Computed values

reaction Ir(hfac)(CO)2(g) + 2 HCOOH(g) → Ir(s) + CF3CHO(g) + 7 CO(g) + 1/2 H2(g) + 3 HF(g), hfac: hexafluoroacetylacetonate | RPBE//rev-vdW-DF2 (remark: this method missed its lab check, putting depositions too far uphill) | ZPE-uncorrected reaction energy (electronic energies only): 4.49 eV | reaction free energy ΔG(T = 200 °C, p$_{i}$ = 1 bar for each gas): -2.51 eV | reaction free energy ΔG(T = 300 °C, p$_{i}$ = 1 bar for each gas): -3.81 eV | reaction free energy ΔG(T = 400 °C, p$_{i}$ = 1 bar for each gas): -5.11 eV
reaction Ti(CH3)2Cp2(g) + 12 H2(g) + 2 SiH4(g) → TiSi2(s) + 12 CH4(g) | optB88-vdW//rev-vdW-DF2 (remark: this method missed its lab check, putting depositions too far uphill) | ZPE-uncorrected reaction energy (electronic energies only): -12.97 eV | reaction free energy ΔG(T = 200 °C, p$_{i}$ = 1 bar for each gas): -9.37 eV | reaction free energy ΔG(T = 300 °C, p$_{i}$ = 1 bar for each gas): -9.10 eV | reaction free energy ΔG(T = 400 °C, p$_{i}$ = 1 bar for each gas): -8.77 eV
reaction MoCl4(g) + 1/2 H2(g) + NH3(g) → MoN(s) + 4 HCl(g) | optB88-vdW//rev-vdW-DF2 (remark: this method missed its lab check, putting depositions too far uphill) | ZPE-uncorrected reaction energy (electronic energies only): 0.42 eV | reaction free energy ΔG(T = 200 °C, p$_{i}$ = 1 bar for each gas): -0.57 eV | reaction free energy ΔG(T = 300 °C, p$_{i}$ = 1 bar for each gas): -0.72 eV | reaction free energy ΔG(T = 400 °C, p$_{i}$ = 1 bar for each gas): -0.87 eV
reaction Ni(CH2CHCH2)Cp(g) + 5/2 SiH2Cl2(g) → NiSi2(s) + CpH(g) + 1/2 SiCl2(g) + 3/2 C2H2(g) + H2(g) + 4 HCl(g) | rev-vdW-DF2 (remark: this method missed its lab check, putting depositions too far uphill) | ZPE-uncorrected reaction energy (electronic energies only): 5.39 eV | reaction free energy ΔG(T = 200 °C, p$_{i}$ = 1 bar for each gas): 2.18 eV | reaction free energy ΔG(T = 300 °C, p$_{i}$ = 1 bar for each gas): 1.58 eV | reaction free energy ΔG(T = 400 °C, p$_{i}$ = 1 bar for each gas): 0.98 eV
reaction NiCp2(g) + 5 N2H4(g) → Ni(s) + 10 HCN(g) + 10 H2(g) | RPBE//rev-vdW-DF2 (remark: this method missed its lab check, putting depositions too far uphill) | ZPE-uncorrected reaction energy (electronic energies only): 7.99 eV | reaction free energy ΔG(T = 200 °C, p$_{i}$ = 1 bar for each gas): -4.24 eV | reaction free energy ΔG(T = 300 °C, p$_{i}$ = 1 bar for each gas): -6.21 eV | reaction free energy ΔG(T = 400 °C, p$_{i}$ = 1 bar for each gas): -8.20 eV
reaction TiF4(g) + N2H4(g) → TiN(s) + 1/2 N2(g) + 4 HF(g) | RPBE//rev-vdW-DF2 (remark: this method missed its lab check, putting depositions too far uphill) | ZPE-uncorrected reaction energy (electronic energies only): 2.25 eV | reaction free energy ΔG(T = 200 °C, p$_{i}$ = 1 bar for each gas): 0.56 eV | reaction free energy ΔG(T = 300 °C, p$_{i}$ = 1 bar for each gas): 0.25 eV | reaction free energy ΔG(T = 400 °C, p$_{i}$ = 1 bar for each gas): -0.06 eV
reaction Sc(Me-amd)Cp2(g) + 2 SiHCl3(g) → ScSi(s) + SiCl4(g) + 5/2 CpH(g) + 1/4 C2H2(g) + HCN(g) + 5/4 H2(g) + 1/2 N2(g) + 2 HCl(g), Me-amd: N,N'-dimethylacetamidinate | optB88-vdW//rev-vdW-DF2 (remark: this method missed its lab check, putting depositions too far uphill) | ZPE-uncorrected reaction energy (electronic energies only): 7.66 eV | reaction free energy ΔG(T = 200 °C, p$_{i}$ = 1 bar for each gas): 3.49 eV | reaction free energy ΔG(T = 300 °C, p$_{i}$ = 1 bar for each gas): 2.74 eV | reaction free energy ΔG(T = 400 °C, p$_{i}$ = 1 bar for each gas): 2.00 eV
reaction RuCp2(g) + 25/3 O3(g) → Ru(s) + 10 CO2(g) + 5 H2O(g) | rev-vdW-DF2 (remark: this method missed its lab check, putting depositions too far uphill) | ZPE-uncorrected reaction energy (electronic energies only): -63.68 eV | reaction free energy ΔG(T = 200 °C, p$_{i}$ = 1 bar for each gas): -67.07 eV | reaction free energy ΔG(T = 300 °C, p$_{i}$ = 1 bar for each gas): -67.87 eV | reaction free energy ΔG(T = 400 °C, p$_{i}$ = 1 bar for each gas): -68.65 eV